First-principles data

ωB97M-V/SMD//B3LYP-D4 with no outer waters predicts that [Hf(CH3O3S)(OH)3(H2O)2] in aqueous solution (distorted octahedral, singlet, ligand bound by 1 sulfuryl O; ligand, in any protonation state: methanesulfonate) has a Hf IAO atomic charge of 1.72 e, an intrinsic atomic orbital charge on the methanesulfonate ligand of -0.61 e, an average OH ligand charge (IAO) of -0.46 e, an average H2O ligand charge (IAO) of 0.14 e and an IAO charge on the most positive H of 0.438 e.
vdW-DF2 predicts that BiPh3 adsorbed on bare Cu(111) (coverage 0.67 per nm², reacted: split into BiC12H10 (on Cu) and C6H5 (on Cu), 1 Bi-C bond opened) (remark: the same calculation in r2SCAN+rVV10 missed its lab check; other products may be lower) has an adsorption energy of the reacted state relative to the gas-phase molecule (negative if exothermic) of -1.05 eV.
DFT-LDA gives tetragonal (P42/nmc) HfO2 with Al on 6.25% of the cation sites and compensating vacancies on 1.56% of the O sites (clamped to the polar phase's (111) plane at +2% biaxial strain, in its own lowest orientation, one quasi-random Hf30Al2O63 cell) (remark: not checked against measurements; the tetragonal cell is distorted, and is tetragonal only on average) a calculated bandgap (counting any defect levels) of 4.2 eV.
CCSD(T)//ωB97X-D3(BJ) gives the gas-phase ion-pair formation e⁻ + SbH2(NMe2) → SbH(NMe2)⁺ + H⁻ + e⁻ (remark: not checked against measurements) a thermochemical threshold at 0 K of 8.58 eV.
r2SCAN on HSE06 geometries gives W on Si's site in 4H-SiC (P63mc) (4H polytype, charge -1, spin 3/2, on the hexagonal site of Si, about C3v symmetry, nucleus: C with 4 Si at 1.88 to 1.91 Å, 4.74 Å from the atom with the most spin, mean of 3 alike) (remark: in a test radical the isotropic part was over 25% off the all-electron value) a ¹³C Fermi contact term a of 12.5 MHz and an axial component b of the carbon-13 hyperfine tensor (A∥ = a + 2b) of 0.60 MHz.
RPBE//rev-vdW-DF2 predicts that CH3NC(CH2)NCH2* dissociation to CH3NC(CH2)NCH* + H* at the (10-11) surface of ruthenium (remark: not checked against measurements) has a Δ_rE for separately adsorbed species of -0.23 eV.
r²SCAN gives a Zn atom (bonded to 4 O; 2.49 Å from the defect) at interstitial H (charge +1; as a hydroxyl; nearest metals Zn at 2.5 Å, Zn at 2.5 Å, Zn at 2.7 Å, Zn at 2.9 Å and Zn at 3.2 Å) in amorphous GaZnO_x (Ga/Zn = 1/2) (remark: not checked against measurements; a learned potential made the glass; includes a lasting rearrangement of the glass; without the cell's charged background, about 0.2 eV higher per unit of positive charge; with the core hole its sign may differ) an initial-state zinc 1s core-electron binding energy minus its mean value in the film without defects of 0.13 eV and an initial-state Zn 1s core-level shift (CLS) from the same atom's binding energy in the pristine structure of -0.14 eV.
ωB97M-V without VV10//ωB97X-D3(BJ) predicts that gaseous SnFBr3 (name: tribromofluorotin) (remark: not checked against measurements) has a static isotropic electronic polarizability α_iso of 15.2 Å³.